DFT results

one Pd atom on suspended single-layer 1H-WSe2 with a vacancy cluster of one W plus three nearest-neighbour Se atoms, cut from the top face, at the transition state for passing through
functional: r2SCAN+rVV10
deformation energy of the sheet: 0.35 eV

single Ru atom on suspended single-layer 1T-TiS2 with one V_S in the top face, at the transition state for passing through
functional: r2SCAN+rVV10
deformation energy of the sheet: 2.39 eV

one Au atom on free-standing monolayer h-BN with a single B vacancy whose 3 rim atoms are replaced by O, at the transition state for passing through
functional: r2SCAN+rVV10
deformation energy of the sheet: 6.50 eV

single Ag adatom on a free-standing pristine 1T-TiS2 monolayer, at the transition state for passing through
functional: r2SCAN+rVV10
deformation energy of the sheet: 3.20 eV

one Cu atom on free-standing monolayer GaS with one S vacancy in the upper face, at the transition state for passing through
functional: r2SCAN+rVV10
deformation energy of the sheet: 1.40 eV

single Pb adatom on a free-standing pristine 1T-ZrS2 monolayer, at the transition state for passing through
functional: r2SCAN+rVV10
deformation energy of the sheet: 4.46 eV

one Ta atom on a free-standing h-BN sheet, one layer thick, with a 21.8° grain boundary built from 5-7 dislocation cores with N-N bonds, at the transition state for passing through
functional: r2SCAN+rVV10
deformation energy of the sheet: 1.82 eV

one Co atom on suspended single-layer 1T-HfSe2 with a closest-spaced pair of V_Se, one per face, at the transition state for passing through
functional: r2SCAN+rVV10
deformation energy of the sheet: 0.22 eV

single Y atom on suspended single-layer 1T-PtSe2 with one V_Se in the top face, at the transition state for passing through
functional: r2SCAN+rVV10
deformation energy of the sheet: 2.38 eV

single In atom on freestanding pristine monolayer MoSe2 in the 1H phase, at the transition state for passing through
functional: r2SCAN+rVV10
deformation energy of the sheet: 6.30 eV

one Ru atom on suspended single-layer 1H-MoTe2 with one O substituting for Te on the upper side, at the transition state for passing through
functional: r2SCAN+rVV10
deformation energy of the sheet: 2.06 eV

Zn adatom on a free-standing 1H-WSe2 monolayer containing a single top-layer Se vacancy, at the transition state for passing through
functional: r2SCAN+rVV10
deformation energy of the sheet: 5.03 eV

lone niobium atom on a free-standing one-layer 1H-WSe2 membrane with one vacant Se column (two Se atoms missing), at the transition state for passing through
functional: r2SCAN+rVV10
deformation energy of the sheet: 4.30 eV

one Ru atom on substrate-free graphene with a V6 hole (one C6 ring removed) and one H attached to each of its 6 rim atoms, at the transition state for passing through
functional: r2SCAN+rVV10
remark: a lower path may be missing; an electronic state is unsure
deformation energy of the sheet: 2.02 eV

single Re adatom on a free-standing pristine 1T-ZrS2 monolayer, at the transition state for passing through
functional: r2SCAN+rVV10
deformation energy of the sheet: 4.34 eV

single Al atom on suspended single-layer 1T-TiS2 with one V_S in the top face, at the transition state for passing through
functional: r2SCAN+rVV10
deformation energy of the sheet: 2.90 eV

Pt single atom on freestanding graphene with a V6 hole (one C6 ring removed) edged by 6 substitutional O atoms, at the transition state for passing through
functional: r2SCAN+rVV10
deformation energy of the sheet: 4.42 eV

one Nb adatom on free-standing monolayer 1H-MoS2 with a 21.8° pentagon-heptagon tilt boundary containing Mo-Mo bonds, at the transition state for passing through
functional: r2SCAN+rVV10
deformation energy of the sheet: 2.40 eV

one Mo atom on free-standing monolayer 1H-MoS2 with two S vacancies, one in each face and as close as they can be, at 2% biaxial tension, at the transition state for passing through
functional: r2SCAN+rVV10
deformation energy of the sheet: 2.86 eV

Al adatom on a free-standing 1H-WSe2 monolayer containing a single top-layer Se vacancy, at the transition state for passing through
functional: r2SCAN+rVV10
deformation energy of the sheet: 5.34 eV

one sodium atom on an unsupported 1H-WS2 monolayer with two neighbouring columns of sulfur removed, at the transition state for passing through
functional: r2SCAN+rVV10
deformation energy of the sheet: 2.40 eV

one Ag atom on free-standing monolayer 1H-WSe2 with a vacancy of one W and three of its Se neighbours (cut from the upper face), at the transition state for passing through
functional: r2SCAN+rVV10
deformation energy of the sheet: 0.74 eV

single Cr adatom on free-standing pristine monolayer h-BN under 6% biaxial tensile strain, at the transition state for passing through
functional: r2SCAN+rVV10
deformation energy of the sheet: 7.35 eV

one Na atom on free-standing monolayer 1H-MoS2 with two neighbouring S vacancies in the upper face, at the transition state for passing through
functional: r2SCAN+rVV10
deformation energy of the sheet: 5.61 eV